* ordered In0.5Ga0.5Te, two-dimensional (2D) nanosheet: PW91 (remark: doubtful: the result may have an error that comes from the set-up or the analysis) electron effective mass 0.18 m0
* Mo2SSe3, sheet, -0.75% biaxial strain in its plane: DFT-PBEsol (remark: doubtful) electron effective mass 0.65 m0
* zinc metastannate [C2/m], pressure: 6 GPa: DFT-PBE (remark: doubtful: the differences between the cells may be largely numerical noise or rounding) electron effective mass 0.18 m0
* ordered Hf0.25Zr0.75O2 [Pmm2]: vdW-DF-cx electron effective mass 0.82 m0
* ordered Mg0.125Zn0.875O [P3m1], under biaxial strain of -3% in the (0001) plane: DFT-PBEsol electron effective mass 0.16 m0
* cubic perovskite LaAlO3, [110] axis strained by +3%, remaining dimensions unchanged: DFT-PBEsol electron effective mass 0.52 m0
* Sn2YKO6 [Amm2], pressure: 5 GPa: GLLB-SC electron effective mass 0.29 m0
* Zn4GeSi3N8 [P-4]: DFT (LDA) electron effective mass 0.31 m0
* MgCd3Zn3Se7 [R3m], +4.5% biaxial strain in the (0001) plane: DFT-PBEsol electron effective mass 0.09 m0
* H4MgO2BrCl [Cm], same cell size and shape as H4MnO2BrCl: PBE+U electron effective mass 0.40 m0
* Zn2Mg2S3Se [Amm2]: DFT-PBE electron effective mass 0.20 m0
* Ba3Al2TiO8 [Cm]: DFT-PBEsol (remark: doubtful) electron effective mass 3.68 m0
* octalithium stannate [R-3], pressure: 9 GPa: WC electron effective mass 0.64 m0
* BiSi2NbO8 [I-4m2], uniaxial [001] strain of +0.75%: DFT-PBE electron effective mass 1.43 m0
* RbAlSiO4 [P63], on the lattice of KAlSiO4: DFT-PBE electron effective mass 0.46 m0
* ZrGeSi2O8 [C2], under biaxial strain of -4.5% in the (100) plane: PW91 electron effective mass 0.69 m0